Calculated properties

DFT-r2SCAN run on V2FeS4 in Pm finished: mass density = 4.178 g/cm3, mean nearest-neighbor separation = 2.258 Å, lattice parameter a = 8.765 Å, unit cell dimension b = 3.237 Å, c-axis length = 9.103 Å, β (conventional cell) = 118.3 °
DFT-HSE06 run on Zr6AuAg in I4/mmm, (100) surface, d_slab = 6.7 Å finished: computed band gap Eg = 0.00 eV
HSE12s run on Na2Fe2OSe2 in I4/mmm, (100) surface, d_slab = 6.0 Å (remark: doubtful) finished: vacuum work function = 3.61 eV
DFT-r2SCAN run on IrPt3 in Pm-3m, (311) surface, d_slab = 11.7 Å finished: vacuum work function = 5.53 eV
rev-vdW-DF2 run on HfS2Cl2 in C2/m finished: volume per atom = 22.7 A^3/atom
vdW-DF-cx run on La2MoO5 in I4/m, point defect Fe_{Mo}, sublattice concentration 1/4 finished: cell spin magnetic moment = 2 μ_B, max. atomic spin moment ms = 1.174 μ_B
DFT-r2SCAN run on La3YNi4O10 in Pm (remark: doubtful) finished: directionally averaged hole effective mass (harmonic mean) = 6.658 m_0
r²SCAN+rVV10 run on WCoGe in P-62m, (10-10) surface, d_slab = 15.6 Å (remark: doubtful: it includes the strain energy of another functional's geometry) finished: surface energy γ = 2.68 J m-2
optB88-vdW run on hexagonal tantalum diboride, point defect Y_{Ta}, dopant: Y, 12.5% finished: density of states within about 0.4 eV of the Fermi energy = 0.312 states/eV per atom
MS2 run on Al8Ge in I4/mmm, neutral point defect Ge_{Al} (next to 11 Al and 1 Ge), 27-site supercell (remark: doubtful) finished: density of states within about 0.4 eV of the Fermi energy = 0.428 states/eV per atom
DFT-HSE06 run on Fe2CoNi in Pmmm finished: computed band gap Eg = 0.00 eV
HISS run on BaRh2GaAs in I4mm, (100) surface, d_slab = 4.2 Å (remark: doubtful: it includes the strain energy of another functional's geometry) finished: surface energy γ = 1.16 J m-2
OFR2 run on Ta3WC3 in R3m finished: density of states within about 0.4 eV of the Fermi energy = 0.399 states/eV per atom
DFT-PBEsol run on Sc7TaAg4Zn4 in I4/mmm, middle pair finished: density of states within about 0.4 eV of the Fermi energy = 0.877 states/eV per atom, defect pairing energy (negative when pairing is favourable) = -0.189 eV
HSE03 run on Nb2MnPd in P4/mmm, (110) surface, d_slab = 4.1 Å finished: density of states within about 0.2 eV of the Fermi energy = 0.950 states/eV per atom
DFT-HSE06 run on Mg3Bi2, (0001) film, about 14 Å thick, with As for the outermost Bi finished: IP = 5.74 eV